Simulation summary

transition-state theory on optB88-vdW//r2SCAN+rVV10 gives bis(ethylbenzene)molybdenum adsorbed on a-SiO₂ with a surface OH coverage of 4.1 per nm² (1.45 nm² cell, gas at 10 Pa) (remark: not checked against measurements; one patch of a glass that a learned potential made; the slab has a lower form) a log10 of the equilibrium fractional coverage by the intact molecule, ignoring reactions (250 °C) of -1.7.